Calculations on Rh(CH2CHCH2)3* dissociation to Rh(CH2CHCH2)2(CH2CHCH)* + H* on CH2CHCH2/Rh(111) with 1.9 CH2CHCH2 species/nm² (A = 1.57 nm²) with harmonic transition-state theory on rev-vdW-DF2 (remark: this method missed its lab check on clean surfaces' barriers; the barrier may be far too high, as the path may not begin at the reactant's lowest pose; may be too fast, as any rise to the separated fragments isn't counted) yield a log10 k_fwd (s⁻¹) at 200 °C of 3.9, a log10 k_fwd (s⁻¹) at 300 °C of 5.6 and a log10 k_fwd (s⁻¹) at 400 °C of 6.9.

Calculations on a Zn atom (bonded to 3 O and 1 H; to 4 O without the defect; 1.78 Å from the defect) at an O vacancy holding two H (charge 0; as two H on metals; the missing O was bonded to 1 In, 1 Ga and 1 Zn; nearest metals Ga at 1.7 Å, Zn at 2.1 Å, In at 2.2 Å, Zn at 3.4 Å and Ga at 3.5 Å) in amorphous indium gallium zinc oxide with an atomic ratio of In:Ga:Zn = 2:1:2 with r2SCAN (remark: such values missed their lab check; a learned potential made the glass) yield a C_Q(⁶⁷Zn) of -29.4 MHz and an EFG tensor asymmetry of 0.69.

Calculations on the band of the Si-O stretch of O bonded to Mo and Si (mixed with the antisymmetric Mo-O stretch of O bonded to Mo and Si; the lower in wavenumber of 2 such; one mode per cell) at the reacting site after the step O-H* + O-MoO2Cl* → (O)2MoO2* + HCl (earlier: MoO2Cl2 binds at O-H and loses Cl as HCl) on OH/H-terminated Si(100)-(2×1) (one of each per dimer, all OH on the same side of the dimer row) (simulation cell of 1.2 nm²) with rev-vdW-DF2 (remark: not checked against measurements; the product may have lower forms) yield an infrared intensity per cell for polarization perpendicular to the surface of 0.0 km/mol.

With binary-encounter-Bethe (BEB) theory on Hartree-Fock orbitals with an ωB97M-V threshold, we obtain for gaseous MnCp(CO)(SMe2) (name: carbonyl(cyclopentadienyl)(dimethyl sulfide)manganese) (remark: not checked against measurements) a total electron impact ionisation cross-section at 50 eV of 23.3 Å², a total electron impact ionisation cross-section at 70 eV of 25.1 Å², a total electron impact ionisation cross-section at 100 eV of 24.8 Å², a total electron impact ionisation cross-section at 200 eV of 20.3 Å², a total electron impact ionisation cross-section at 500 eV of 12.2 Å² and a total electron impact ionisation cross-section at 1000 eV of 7.48 Å².

Calculations on the reaction Br* + H* → HBr(g) (recombinative desorption) at neighbouring atoms of two dimers in one row (Ge-Br and Sn-H) on otherwise clean Ge(001)-2×1 (2.56 nm² cell) with HSE06-D3(BJ)//r²SCAN+rVV10 (remark: not checked against measurements) yield a ΔE_rxn (separated products) of 1.56 eV.

With LAK on r²SCAN geometries, we obtain for a Zn atom (bonded to 4 O; 2.87 Å from the defect) at interstitial H (charge -1; as H on metal; nearest metals Ga at 1.7 Å, Zn at 1.7 Å, Ga at 2.6 Å, Zn at 2.9 Å and Zn at 3.3 Å) in amorphous Ga-Zn mixed oxide with a molar Ga-to-Zn ratio of 1:2 (remark: such values missed their lab check; a learned potential made the glass; usually not the lowest form at this charge) a C_Q(⁶⁷Zn) of -13.2 MHz.

Calculations on Si(OCH3)4 + SiH3N(CH3)2 → Si(N(CH3)2)(OCH3)3 + SiH3OCH3 (ligand exchange, gas phase) with ωB97X-D3(BJ) yield a singlet TS entropy with respect to the isolated reactants (step 2 of 2, 298 K, 1 bar) of -235.8 J/(mol K) and a ΔE_ZPE (separated reactants → transition state of singlet step 2 of 2) of 13.5 kJ mol⁻¹.

With rev-vdW-DF2 on r²SCAN+rVV10 geometries, we obtain for the reaction Si-OH + HBr → Si-Br + H2O of one molecule with one Si-OH bond in a-SiO2 with OH:Si = 1:6 (Si36O75H6 cell) (one typical bond, r(Si–O) = 1.61 Å, CN(attacked Si) = 4 O, CN(leaving O) = 1 H + 1 Si, θ at O = 125° relative to the bond) (remark: barely checked against measurements; the glass is a bond-switching model; probably about 0.2 eV too low, to judge by coupled cluster on molecules; a higher saddle may lie on the way) a transition-state energy relative to the gas-phase molecule and pristine glass of 1.13 eV and a reaction barrier measured from the molecule's most stable state beside the bond of 1.45 eV.

With PBEsol on HSE06 geometries, we obtain for O_As-Sn_Ga in zinc-blende gallium(III) arsenide in F-43m, #216 (charge +1, spin 1/2, about C3v symmetry, nucleus: Ga with 4 As at 2.45 to 2.46 Å, 8.11 Å from the atom with the most spin, mean of 3 alike) (remark: this charge is never the stable one; the isotropic part lacks core polarization) an A_iso(⁶⁹Ga) of 12.3 MHz and an axial hyperfine coupling constant b of ⁶⁹Ga (with A∥ = a + 2b) of 1.73 MHz.

With r²SCAN+rVV10, we obtain for the etch step *RuCl3 + *Cl → RuCl4(g) (the Ru is an adatom, and takes Cl from the terrace) on RuAl(110) with a terrace Cl coverage of 4.0 nm⁻² (cell area 1.00 nm²) (remark: r2SCAN+rVV10's magnetism here may be an artefact) an interatomic Ru-Cl distance in the activated complex (bond made by the reaction) of 3.08 Å, a Ru-Cl distance at the transition state, a bond that the reaction breaks, shorter of two of 2.39 Å, a Ru-Cl interatomic distance at the saddle point, longer of two bonds the reaction breaks of 2.60 Å, an Al-Cl separation at the saddle point (bond broken in the reaction) of 2.71 Å and a lower bound on the barrier's imaginary frequency along the reaction coordinate at the transition state of 69 1/cm.

Calculations on Mn_i in hexagonal lanthanum(III) oxide in P-3m1, #164 with r2SCAN (remark: a lower state may be missing) yield a μ_Mn in the PAW sphere at defect charge state q = -1 of 2.21 Bohr magnetons and a μ_Mn in the PAW sphere at defect charge state q = -2 of 1.48 Bohr magnetons.

Calculations on a-Ga-Sn-O (Ga:Sn = 1:1) containing an H_i defect with HISS (remark: a learned potential made the glass; not checked against measurements; only 5 of 12 sites gave a value) yield a site-to-site standard deviation of the minimum single-hop barrier from metal-bound H to a hydroxyl, q = -1 of 0.30 eV.

With r2SCAN, we obtain for Cu on Ti's site in anatase TiO2 in I41/amd (net spin 5 μB at charge +2 and 4 μB at charge +1) (remark: the same atoms are lower as another defect; such values missed their lab check) a ħΩ (charge +2, +2/+1 configuration coordinate) of 30 meV, a reorganisation energy λ for q = +1, starting at the q = +2 equilibrium geometry of 0.83 eV, a Huang–Rhys factor for lattice relaxation after the charge-state change +2 → +1, evaluated in charge state +1 of 19, a ħΩ (charge +1, +2/+1 configuration coordinate) of 36 meV and a photoluminescence linewidth at 0 K for recombination of a conduction-band electron with the defect in charge state +2 of 0.47 eV.

With HSE06, we obtain for C on O's site near the interface of amorphous HfO2 on amorphous InGaZn4O7 (0.2 Å into the amorphous HfO2 from interface 1) (remark: one site in one model; a metastable level; this method missed its lab check) an E_t − E_v (-1/-2), a-InGaZn4O7 of 2.36 eV.

With rev-vdW-DF2//r²SCAN+rVV10, we obtain for the reaction Co(NH3)* + 2 Cl* → CoCl2(NH3)(g) at the added Co atom (originally bonded to 4 Cl) on CoCl2(10-14) with an extra CoCl2 formula unit (cell area 1.49 nm²) (remark: not checked against measurements) an energy required for desorption of the etch product of 1.62 eV.

With r²SCAN+rVV10, we obtain for the TaC/Zn0.67Mg0.33O/TaC stack in short circuit ((0001)-oriented wurtzite film, Ta-terminated (111) electrodes) (single-domain film 8 cation planes thick, less abundant cation ordered in zigzag chains, TaC in the rock-salt structure strained to match the film) (remark: not checked against measurements; an interface reacted; a band edge is near the Fermi level in r2SCAN+rVV10, so carriers may spill into the film) an electric field in the film perpendicular to the interfaces (positive in the polarisation direction) of -1.7 MV/cm.

Calculations on the reaction Mo(CH2CHCH2)Cp(CO)2* → Mo(cyclo[CCHCHCHCH])(CH2CHCH2)(CO)2* + H* on Mo(110) precovered with 4.6 O per nm² (A = 1.75 nm²) with rev-vdW-DF2 (remark: this method missed its lab check on clean surfaces' barriers; the barrier may be too high, as the path starts above the reactants' lowest state; any barrier to entering the layer is left out) yield an E_TS relative to the gas-phase reactant of -3.31 eV.

With HSE06, we obtain for W_Hf-O_i in monoclinic hafnium dioxide (charge -1, spin 1/2, about C1 symmetry, nucleus: O with 1 W at 2.05 Å, 2 Hf at 2.06 to 2.09 Å and 1 O at 2.33 Å, 2.05 Å from the atom with the most spin) an a_iso(¹⁷O) of -0.92 MHz, an anisotropic ¹⁷O hyperfine coupling constant b (A∥ = a + 2b) of -3.66 MHz, a Voronoi spin population of the atom of 0.017 electrons and a PAW-sphere p spin population of the atom of 0.002 electrons.

Calculations on a substrate-free layer, 1.7 nm thick, parallel to the (110) plane of purple gold in Fm-3m, #225 (8-atomic-layer film with current flowing along [001] at 300 K) with RPBE on rescaled r²SCAN geometries (remark: not checked against measurements) yield a G_ball/W of 14.3 G₀/nm, a Sharvin conductance per unit cross section G_Sh/A of 0.643 ×10¹⁵ S/m², a ballistic conductance per unit area relative to bulk of 0.884 and a relative conductivity σ/σ_bulk (constant-τ approximation, same τ for both) of 0.653.

Calculations on the reaction In-O + NH3 → In-NH2 + H-O of one molecule with one In-O bond in a-InGaZnO4 (at one 2.27 Å bond picked for a low product, with the attacked In bonded to 5 O, and the leaving O to 1 Ga, 2 Zn and 1 In at angles of 90°, 95° and 118° to the bond) with PBE0-D3(BJ) on r²SCAN+rVV10 geometries (remark: not checked against measurements; a learned potential made the glass; other bonds change too; the search is unsure in glasses with a metal; includes a lasting rearrangement of the glass) yield a ΔE(free molecule + empty glass → pre-reaction complex) of -0.20 eV.

With PBEsol at r²SCAN's lattice, we obtain for N_O-Y_Zr in monoclinic zirconium oxide (charge +3, at a 3-fold site of O, C1 symmetry, local vibrational mode: the 2nd highest of 2, an asymmetric O-N-O stretch) (remark: its lab check passed, but had no case like this) a wave number within the harmonic approximation of 943 1/cm.

With PBEsol on HSE06 geometries, we obtain for Mo on Al's site in wurtzite AlN in P63mc (charge 0, spin 1/2, about Cs symmetry, nucleus: Al with 4 N at 1.86 to 1.90 Å, 3.23 Å from the atom with the most spin, mean of 2 alike) (remark: the ground state is unsure) a quadrupole coupling constant C_Q(²⁷Al) of -1.73 MHz and a Voronoi spin population of the atom of 0.003 electrons.

With r²SCAN ΔSCF, we obtain for a Ga atom (with a share of the trapped electrons; neighbours O at 1.94, 1.94 and 2.08 Å; nearest metal Ga at 2.37 Å; 0.96 Å from the defect) at an O vacancy (charge 0; the missing O was bonded to 2 Ga and 1 Zn; nearest metals Ga at 1.0 Å, Ga at 2.0 Å, Zn at 2.4 Å, Zn at 3.1 Å and Zn at 3.6 Å) in amorphous indium gallium zinc oxide with an atomic ratio of In:Ga:Zn = 1:3:6 (remark: not checked against measurements; a learned potential made the glass) a Ga 2p core-level binding energy shift relative to the Ga average in the defect-free film of 0.11 eV.

With rev-vdW-DF2, we obtain for the reaction HI* + O* → OH* + I* on Al-terminated D023-ZrAl3(110) (remark: not checked against measurements) a reaction energy E_rxn, non-interacting separate adsorbates of -1.40 eV.